Simulation summary

formula; space group; case; experiment; method; remark; result
Mo3ZrS8; P-6m2; -; -; GFN1-xTB (tight binding); doubtful: it relaxed to a cell whose proportions differ from the given one's by over 8%; lowest q = 0 optical phonon frequency ν_opt (minus sign if imaginary) 14.47 cm^-1
ZrC2O6; C222; -; -; MACE-MPA-0 (machine-learned potential); -; lowest q = 0 optical phonon frequency ν_opt (minus sign if imaginary) 36.80 cm^-1
tetragonal ordered Li3SeCl0.5I0.5; #123; -; -; PBE; -; lowest q = 0 optical phonon frequency ν_opt (minus sign if imaginary) -137.4 cm^-1
BiSbSe3; R3m; -; -; PBE+D4; -; lowest q = 0 optical phonon frequency ν_opt (minus sign if imaginary) 51.40 cm^-1
In4Te2SeS; Cm; -; -; PET-OMat-S (machine-learned potential); -; lowest q = 0 optical phonon frequency ν_opt (minus sign if imaginary) -31.18 cm^-1
NaCl-type SrSe; -; +1% biaxial strain in the (001) plane; unstrained SrSe (Fm-3m): electronic permittivity 4.24, refractive index 2.22 (at 589 nm); PBEsol; -; "lowest q = 0 optical phonon frequency ν_opt (minus sign if imaginary) 127.0 cm^-1; ε_∞ (isotropic average) 5.359; directionally averaged long-wavelength refractive index 2.315; refractive index difference n_e − n_o 0.006"
TaNbV2O10; Pm; -; -; MACE-MPA-0 (machine-learned potential); -; lowest q = 0 optical phonon frequency ν_opt (minus sign if imaginary) 53.84 cm^-1
cubic perovskite KNiF3; Pm-3m; -; -; PBE; not the ground state; lowest q = 0 optical phonon frequency ν_opt (minus sign if imaginary) 126.4 cm^-1